Computed values

| Crystal | Symmetry | System | Method | Remark | Result |
|---|---|---|---|---|---|
| 4H-carborundum | - | substitutional chlorine on the carbon site adjacent to substitutional phosphorus on the silicon site, ground-state configuration in each charge state | HSE | not checked against measurements | ΔE^f (q = +2, E_F = E_v, hydrostatic, ΔV/V_0 = -1.5%) 227 meV; ΔE^f (q = +2, E_F = E_v, hydrostatic, ΔV/V_0 = +1.5%) -225 meV; ΔE_form (-2% biaxial strain, (001) plane, q = +2, E_F at VBM) 735 meV; ΔE_form (+2% biaxial strain, (001) plane, q = +2, E_F at VBM) -427 meV; formation enthalpy change of the defect in charge state +2 with uniaxial loading along [100] to -1% strain, preferred orientation, Fermi energy at the valence-band edge 207 meV; formation enthalpy change of the defect in charge state +2 with uniaxial loading along [100] to +1% strain, preferred orientation, Fermi energy at the valence-band edge -71 meV |
| monoclinic hafnium(IV) oxide | - | substitutional tantalum on the hafnium site adjacent to hydrogen in an interstitial position, ground-state configuration in each charge state | HSE | the pair may not be bound; not checked against measurements | ΔE^f (q = +2, E_F = E_v, hydrostatic, ΔV/V_0 = -1.5%) -69 meV; ΔE^f (q = +2, E_F = E_v, hydrostatic, ΔV/V_0 = +1.5%) 29 meV; ΔE_form (-2% biaxial strain, (001) plane, q = +2, E_F at VBM) -192 meV; ΔE_form (+2% biaxial strain, (001) plane, q = +2, E_F at VBM) 72 meV; formation energy relative to the unstrained crystal at -1% strain under [100] uniaxial stress, charge +2, Fermi energy at the valence band edge -78 meV; formation energy relative to the unstrained crystal at +1% strain under [100] uniaxial stress, charge +2, Fermi energy at the valence band edge 71 meV |
| cubic indium monophosphide | #216 | substitutional gallium on the phosphorus site, ground-state configuration in each charge state | HSE | the same atoms are lower as another defect; the spin is unsure | ΔE^f (q = +1, E_F = E_v, hydrostatic, ΔV/V_0 = -1.5%) 86 meV; ΔE^f (q = +1, E_F = E_v, hydrostatic, ΔV/V_0 = +1.5%) -86 meV; strain-induced change in formation energy of the defect in charge state +1 with the Fermi level at the valence band maximum, most favourable orientation, (001) biaxial strain of -2% 165 meV; strain-induced change in formation energy of the defect in charge state +1 with the Fermi level at the valence band maximum, most favourable orientation, (001) biaxial strain of +2% 4 meV; formation enthalpy change of the defect in charge state +1 with uniaxial loading along [110] to -1% strain, preferred orientation, Fermi energy at the valence-band edge 76 meV; formation enthalpy change of the defect in charge state +1 with uniaxial loading along [110] to +1% strain, preferred orientation, Fermi energy at the valence-band edge 4 meV |
| HfZrO4 | Pc | Al on Zr's site next to Ta on Hf's site, an ordered alloy, in its lowest form at each charge | HSE | not checked against measurements | ΔE^f (q = -2, E_F = E_v, hydrostatic, ΔV/V_0 = -1.5%) 15 meV; ΔE^f (q = -2, E_F = E_v, hydrostatic, ΔV/V_0 = +1.5%) -26 meV; ΔE_form (-2% biaxial strain, (001) plane, q = -2, E_F at VBM) -72 meV; ΔE_form (+2% biaxial strain, (001) plane, q = -2, E_F at VBM) -114 meV; formation energy relative to the unstrained crystal at -1% strain under [100] uniaxial stress, charge -2, Fermi energy at the valence band edge -13 meV; formation energy relative to the unstrained crystal at +1% strain under [100] uniaxial stress, charge -2, Fermi energy at the valence band edge -10 meV |
| alpha-aluminum(III) oxide | #167 | substitutional carbon on the oxygen site adjacent to substitutional zinc on the aluminum site, ground-state configuration in each charge state | HSE | the supercell may bias an open shell's anisotropy; not checked against measurements | ΔE^f (q = -1, E_F = E_v, hydrostatic, ΔV/V_0 = -1.5%) 261 meV; ΔE^f (q = -1, E_F = E_v, hydrostatic, ΔV/V_0 = +1.5%) -258 meV; ΔE_form (-2% biaxial strain, (001) plane, q = -1, E_F at VBM) 437 meV; ΔE_form (+2% biaxial strain, (001) plane, q = -1, E_F at VBM) -676 meV; formation enthalpy change of the defect in charge state -1 with uniaxial loading along [100] to -1% strain, preferred orientation, Fermi energy at the valence-band edge 45 meV; formation enthalpy change of the defect in charge state -1 with uniaxial loading along [100] to +1% strain, preferred orientation, Fermi energy at the valence-band edge -161 meV |
| rocksalt tantalum(IV) carbide | - | substitutional beryllium on the tantalum site | GGA-PBEsol | not checked against measurements | hydrostatic strain-induced shift in formation energy at ΔV/V = -1.5% -108 meV; hydrostatic strain-induced shift in formation energy at ΔV/V = +1.5% 91 meV; E_f(ε) − E_f(0) for biaxial strain ε = -2% in the (001) plane -346 meV; E_f(ε) − E_f(0) for biaxial strain ε = +2% in the (001) plane 127 meV; formation energy relative to the unstrained crystal at -1% strain under [100] uniaxial stress -62 meV; formation energy relative to the unstrained crystal at +1% strain under [100] uniaxial stress 34 meV |
| beta-trisilicon tetranitride | #176 | substitutional magnesium on the silicon site adjacent to hydrogen in an interstitial position, ground-state configuration in each charge state | HSE | the supercell may bias an open shell's anisotropy; not checked against measurements | change in defect formation energy at -1.5% volumetric strain under hydrostatic deformation, charge state 0 259 meV; change in defect formation energy at +1.5% volumetric strain under hydrostatic deformation, charge state 0 -261 meV; E_form(ε_biax = -2%) − E_form(ε_biax = 0), (001) plane, q = 0 562 meV; E_form(ε_biax = +2%) − E_form(ε_biax = 0), (001) plane, q = 0 -636 meV; strain-induced shift in formation energy for the lowest-energy defect orientation, uniaxial stress along [100], -1% strain, q = 0 34 meV; strain-induced shift in formation energy for the lowest-energy defect orientation, uniaxial stress along [100], +1% strain, q = 0 -162 meV |
| ZB gallium monoarsenide | - | substitutional ruthenium on the gallium site, ground-state configuration in each charge state | HSE | - | ΔE^f (q = +1, E_F = E_v, hydrostatic, ΔV/V_0 = -1.5%) -22 meV; ΔE^f (q = +1, E_F = E_v, hydrostatic, ΔV/V_0 = +1.5%) 22 meV; strain-induced change in formation energy of the defect in charge state +1 with the Fermi level at the valence band maximum, most favourable orientation, (001) biaxial strain of -2% 41 meV; strain-induced change in formation energy of the defect in charge state +1 with the Fermi level at the valence band maximum, most favourable orientation, (001) biaxial strain of +2% 168 meV; formation enthalpy change of the defect in charge state +1 with uniaxial loading along [110] to -1% strain, preferred orientation, Fermi energy at the valence-band edge 50 meV; formation enthalpy change of the defect in charge state +1 with uniaxial loading along [110] to +1% strain, preferred orientation, Fermi energy at the valence-band edge 41 meV |
| tetragonal HfSiO4 (hafnium(IV) silicate) | #141 | silicon-on-hafnium antisite adjacent to an oxygen vacancy, ground-state configuration in each charge state | HSE | not checked against measurements | ΔE^f (q = +2, E_F = E_v, hydrostatic, ΔV/V_0 = -1.5%) -228 meV; ΔE^f (q = +2, E_F = E_v, hydrostatic, ΔV/V_0 = +1.5%) 176 meV; ΔE_form (-2% biaxial strain, (001) plane, q = +2, E_F at VBM) -870 meV; formation enthalpy change of the defect in charge state +2 with uniaxial loading along [100] to -1% strain, preferred orientation, Fermi energy at the valence-band edge -301 meV; formation enthalpy change of the defect in charge state +2 with uniaxial loading along [100] to +1% strain, preferred orientation, Fermi energy at the valence-band edge 34 meV |
| α-gallium mononitride | - | substitutional beryllium on the gallium site adjacent to substitutional calcium on the gallium site, ground-state configuration in each charge state | HSE | not checked against measurements | ΔE^f (q = -1, E_F = E_v, hydrostatic, ΔV/V_0 = -1.5%) 63 meV; ΔE^f (q = -1, E_F = E_v, hydrostatic, ΔV/V_0 = +1.5%) -70 meV; ΔE_form (-2% biaxial strain, (001) plane, q = -1, E_F at VBM) 72 meV; ΔE_form (+2% biaxial strain, (001) plane, q = -1, E_F at VBM) -303 meV; formation enthalpy change of the defect in charge state -1 with uniaxial loading along [100] to -1% strain, preferred orientation, Fermi energy at the valence-band edge -30 meV; formation enthalpy change of the defect in charge state -1 with uniaxial loading along [100] to +1% strain, preferred orientation, Fermi energy at the valence-band edge -72 meV |
| ZrSiO4 | I41/amd | P on Si's site next to a vacancy of O, in its lowest form at each charge | HSE | not checked against measurements | ΔE^f (q = +1, E_F = E_v, hydrostatic, ΔV/V_0 = -1.5%) -86 meV; ΔE^f (q = +1, E_F = E_v, hydrostatic, ΔV/V_0 = +1.5%) 73 meV; ΔE_form (-2% biaxial strain, (001) plane, q = +1, E_F at VBM) -105 meV; ΔE_form (+2% biaxial strain, (001) plane, q = +1, E_F at VBM) 12 meV; formation enthalpy change of the defect in charge state +1 with uniaxial loading along [100] to -1% strain, preferred orientation, Fermi energy at the valence-band edge -26 meV; formation enthalpy change of the defect in charge state +1 with uniaxial loading along [100] to +1% strain, preferred orientation, Fermi energy at the valence-band edge -7 meV |
| β-Ga2O3 | C2/m | Fe on Ga's site next to Mg on Ga's site, in its lowest form at each charge | HSE | the supercell may bias an open shell's anisotropy; not checked against measurements | ΔE^f (q = +1, E_F = E_v, hydrostatic, ΔV/V_0 = -1.5%) -19 meV; ΔE^f (q = +1, E_F = E_v, hydrostatic, ΔV/V_0 = +1.5%) 12 meV; ΔE_form (-2% biaxial strain, (001) plane, q = +1, E_F at VBM) -62 meV; ΔE_form (+2% biaxial strain, (001) plane, q = +1, E_F at VBM) 104 meV; formation energy relative to the unstrained crystal at -1% strain under [100] uniaxial stress, charge +1, Fermi energy at the valence band edge -14 meV; formation energy relative to the unstrained crystal at +1% strain under [100] uniaxial stress, charge +1, Fermi energy at the valence band edge 14 meV |
| c-elemental silicon | - | selenium on a lattice site adjacent to nickel in an interstitial position, ground-state configuration in each charge state | HSE | - | ΔE^f (q = +2, E_F = E_v, hydrostatic, ΔV/V_0 = -1.5%) 102 meV; ΔE^f (q = +2, E_F = E_v, hydrostatic, ΔV/V_0 = +1.5%) -99 meV; strain-induced change in formation energy of the defect in charge state +2 with the Fermi level at the valence band maximum, most favourable orientation, (001) biaxial strain of -2% 307 meV; strain-induced change in formation energy of the defect in charge state +2 with the Fermi level at the valence band maximum, most favourable orientation, (001) biaxial strain of +2% 135 meV; formation enthalpy change of the defect in charge state +2 with uniaxial loading along [110] to -1% strain, preferred orientation, Fermi energy at the valence-band edge 169 meV; formation enthalpy change of the defect in charge state +2 with uniaxial loading along [110] to +1% strain, preferred orientation, Fermi energy at the valence-band edge 20 meV |
| wurtzite ZnO | P63mc | Ir on Zn's site, in its lowest form at each charge | HSE | not checked against measurements | ΔE^f (q = +3, E_F = E_v, hydrostatic, ΔV/V_0 = -1.5%) 238 meV; ΔE^f (q = +3, E_F = E_v, hydrostatic, ΔV/V_0 = +1.5%) -239 meV; ΔE_form (-2% biaxial strain, (001) plane, q = +3, E_F at VBM) 484 meV; ΔE_form (+2% biaxial strain, (001) plane, q = +3, E_F at VBM) -551 meV; formation enthalpy change of the defect in charge state +3 with uniaxial loading along [100] to -1% strain, preferred orientation, Fermi energy at the valence-band edge 121 meV; formation enthalpy change of the defect in charge state +3 with uniaxial loading along [100] to +1% strain, preferred orientation, Fermi energy at the valence-band edge -26 meV |
| zincblende gallium monophosphide | #216 | substitutional niobium on the gallium site, ground-state configuration in each charge state | HSE | the spin is unsure; not checked against measurements | ΔE^f (q = -1, E_F = E_v, hydrostatic, ΔV/V_0 = -1.5%) 53 meV; ΔE^f (q = -1, E_F = E_v, hydrostatic, ΔV/V_0 = +1.5%) -52 meV; strain-induced change in formation energy of the defect in charge state -1 with the Fermi level at the valence band maximum, most favourable orientation, (001) biaxial strain of -2% -73 meV; formation enthalpy change of the defect in charge state -1 with uniaxial loading along [110] to -1% strain, preferred orientation, Fermi energy at the valence-band edge -57 meV; formation enthalpy change of the defect in charge state -1 with uniaxial loading along [110] to +1% strain, preferred orientation, Fermi energy at the valence-band edge -67 meV |